r2SCAN gives neutral lithium on the thorium site in monoclinic Li2ThTl2S4 (C2/m, No. 12) (36-atom host supercell) a mean outward shift of the defect site's first shell of neighbours of 0.003 Å and a largest shift of a host atom of 0.993 Å.
r²SCAN+D3(BJ) predicts that a neutral antimony vacancy in tetragonal K2NaSbO4 (I-4, No. 82) (32-atom supercell, elemental reference states) has a formation energy of 11.70 eV.
PBEsol+DMFT gives Nb2CoNi3 (P63/mmc) a largest lasting moment of a d shell in the paramagnet of 0.360 μB, a largest instantaneous moment of a d shell of 1.768 μB and a mass enhancement of the quasiparticles of 1.384.
GW (G0W0@PBEsol) predicts that X2-Sc2SiO5 (C2/c) has a computed widest gap near the Fermi level of 7.065 eV and a computed gap between filled and empty levels of 7.065 eV.
PBEsol gives a neutral Ga vacancy (4-fold site) in Ga2Al4N3As3 (P3m1) (36-atom cell, from the pure elements) a formation energy of -0.10 eV.
PBEsol predicts that tin at the phosphorus position in tetragonal Ag5PO4Se (P4/nmm, No. 129) (1/4 substitution) has a substitution energy of 5.02 eV.
PBEsol gives tetragonal Ti2MoNi (P4/mmm, No. 123) a formation energy of -0.29 eV per atom.
PBEsol+D3(BJ) predicts that indium at the gold position in tetragonal BaAuZn2Ge (I4mm, No. 107) (1/5 substitution) has a density of states within about 0.4 eV of the Fermi level of 0.378 states/eV per atom.
HSE06 gives tetragonal CoIn5 (I4/mcm, No. 140) (remark: doubtful: it includes the strain energy of another functional's geometry) a formation energy of 0.14 eV per atom.
vdW-DF-cx gives melilite-type Ba2FeGe2O7 a largest spin moment on one atom of 3.576 μB.
r2SCAN predicts that orthorhombic In7P6As (Imm2, No. 44) has a lattice constant a of 4.198 Å, a lattice constant b of 29.38 Å and a lattice constant c of 5.933 Å.
r2SCAN gives the (11-20) surface of Ga4BAs3Sb2 (R3m) (6.0 Å film) an electron affinity of 4.83 eV.
r2SCAN gives a (100) slab of tetragonal FePt4Ni4 (I4/mmm, No. 139) (7.8 Å thick) a magnetic moment of 0.92 μB per atom.
PBEsol gives a neutral cadmium vacancy (site 2 of 2) in rhombohedral Cd2Zn5S6Te (R3m, No. 160) (42-atom supercell, elemental reference states) a formation energy of 3.11 eV.
PBEsol predicts that the (11-20) surface of NaCd4As3 (R-3m) (11.1 Å film) has a work function of 4.45 eV.
MACE-MPA-0 (machine-learned potential) gives a (001) slab of orthorhombic YbAu3 (Pmmn, No. 59) (10.4 Å thick) a surface energy of 0.86 J/m².
MACE-MPA-0 (machine-learned potential) predicts that tetragonal Ta2Nb (I4/mmm, No. 139) has a formation energy of -0.01 eV per atom.
LAK gives a sheet of SbTeBr (P3m1) (2 layers) an electron effective mass of 0.22 electron masses.
HISS gives rhombohedral CsInBr3 (R-3, No. 148) a computed smallest direct gap of 2.054 eV.
PBEsol predicts that tetragonal NaAlPo2 (I4/mcm, No. 140) has an electron effective mass of 0.23 electron masses.
optB86b-vdW predicts that a (100) slab of monoclinic Ta4Mo3 (C2/m, No. 12) (5.1 Å thick) has a density of states within about 0.2 eV of the Fermi level of 1.105 states/eV per atom.
r2SCAN gives a neutral oxygen vacancy (site 2 of 4) in orthorhombic W2ReO9 (Cmmm, No. 65) (24-atom host supercell) a density of states within about 0.4 eV of the Fermi level of 0.298 states/eV per atom.
SevenNet-0 (machine-learned potential) predicts that tetragonal LiCu2AgZrSe4 (P-42m, No. 111) has a volume of 23.5 Å³ per atom.
r²SCAN+D3(BJ) predicts that trigonal ordered GaSe0.625S0.375 (P3m1, No. 156) has a formation energy of -0.72 eV per atom.
HISS predicts that tetragonal Cu8P (I4/mmm, No. 139) has a density of states within about 0.2 eV of the Fermi level of 0.207 states/eV per atom.
HSE06 predicts that a neutral oxygen vacancy in trigonal CsPdO6I (P312, No. 149) (27-atom supercell, elemental reference states) (remark: doubtful: it includes the strain energy of another functional's geometry) has a formation energy of 1.91 eV.
PET-OMat-S (machine-learned potential) predicts that orthorhombic ordered Ga0.4Al0.6P0.6Sb0.4 (Imm2, No. 44) has an elastic Debye temperature of 359.7 K.
r2SCAN gives a neutral indium interstitial in hexagonal RaIn2P2 (P6_3/mmc, No. 194) (30-atom host supercell) (remark: doubtful) a net spin moment of the cell of 0.328 μB and a largest spin moment on one atom of 0.006 μB.
LDA predicts that triclinic ordered Cu2CdSi0.5Ge0.5Se2Te2 (P1, No. 1) (remark: doubtful: it includes the strain energy of another functional's geometry) has a formation energy of -0.12 eV per atom.
HSE12+SOC predicts that a (010) slab of monoclinic BiSO3F (P2_1/m, No. 11) (7.1 Å thick) has an electron affinity of 3.60 eV.
HSE06 gives tantalum at the titanium position in rhombohedral Ti2VMo2 (R-3m, No. 166) (1/14 substitution) a density of states within about 0.4 eV of the Fermi level of 0.865 states/eV per atom.
rMS-RPBEl predicts that a (10-11) slab of AlB2-type MgB2 (P6/mmm, No. 191) (8.5 Å thick) (remark: doubtful: it includes the strain energy of another functional's geometry) has a surface energy of 1.80 J/m².